Calculated properties

r2SCAN run on BaMg9Al3 (space group C2/m) finished: states at the Fermi level per eV per atom of its element (Ba 5d) = 0.69, states at the Fermi level per eV per atom of its element (Al 3p) = 0.36
r2SCAN run on PSc2Te (space group P63/mmc) finished: unscreened plasma energy of free electrons = 3.35 eV, least unscreened plasma energy over polarisations = 0.96 eV, lowest plasmon = 17.21 eV, interband onset = 0.74 eV, sunlight absorbed by an opaque piece = 59 %, daylight through a 10 nm film = 38 %